Simulation summary

Task: estimate the r2SCAN result for Co4 Ge1 P3 (001) (P21/m) (remark: on (001), next to Co, Ge and P).
Answer: DFT-r2SCAN energy of side-by-side H2 dissociation products -0.33 eV

Q: What does r2SCAN give for Bi1 Cu3 Hf4 (001) (I4/mmm) (remark: on (001), next to Bi)?
A: The DFT-r2SCAN energy of side-by-side H2 dissociation products is 2.91 eV.

Task: estimate the r2SCAN result for the (0001) surface of RhSiTe (P-3m1) (remark: on (0001), next to Te).
Answer: DFT-r2SCAN energy of side-by-side H2 dissociation products 1.31 eV

Q: What does r2SCAN give for the (11-20) surface of CaLaPTe (R3m) (remark: on (11−20), next to Ca, La and P)?
A: The DFT-r2SCAN energy of side-by-side H2 dissociation products is -0.57 eV.

Q: What does r2SCAN give for B1 O5 V3 (201) (P21212) (remark: on (201), next to V)?
A: The DFT-r2SCAN energy of side-by-side H2 dissociation products is -1.75 eV.

Task: estimate the r2SCAN result for Cu1 Ga5 Ti2 (112) (P4/mmm) (remark: on (112), next to Cu, Ga and Ti).
Answer: DFT-r2SCAN energy of side-by-side H2 dissociation products -0.44 eV

Q: What does r2SCAN give for Mg2 N2 Sr1 (10-10) (P63/mmc) (remark: on (10−10), next to N and Sr)?
A: The DFT-r2SCAN energy of side-by-side H2 dissociation products is -1.40 eV.

Q: What does r2SCAN give for N6 Sn2 Ti9 Zn6 (001) (P-1) (remark: on (001), next to Sn and Zn)?
A: The DFT-r2SCAN energy of side-by-side H2 dissociation products is 0.13 eV.

Task: estimate the r2SCAN result for the (112) surface of TiPt2Cd (I4/mmm) (remark: on (112), next to Pt and Ti).
Answer: DFT-r2SCAN energy of side-by-side H2 dissociation products -0.46 eV

Task: estimate the r2SCAN result for Ge1 Si3 Ti1 Zr1 (001) (Pmma) (remark: on (001), next to Ge).
Answer: DFT-r2SCAN energy of side-by-side H2 dissociation products -0.08 eV

Q: What does r2SCAN give for the (011) surface of Rh4GaGeAs2 (Pm) (remark: on the As side of (011), next to Rh)?
A: The DFT-r2SCAN energy of side-by-side H2 dissociation products is -0.30 eV.

Task: estimate the r2SCAN result for C1 N3 Sr1 Th3 (100) (Pm-3m) (remark: on the SrThN2 side of (100), next to N and Th).
Answer: DFT-r2SCAN energy of side-by-side H2 dissociation products -0.43 eV